Ba2UNiO6 in Fm-3m by HISS → calculated band-gap energy 4.33 eV
In4N3As (11-20) surface in P3m1, d_slab = 7.3 Å by HISS → calculated band-gap energy 0.93 eV
PtVMoSe6 in Cm by rMS-RPBEl → calculated band-gap energy 0.00 eV
HgGa4P4Se in R3m, (11-20) surface, 7.8 Å film by DFT (r2SCAN) → calculated band-gap energy 1.65 eV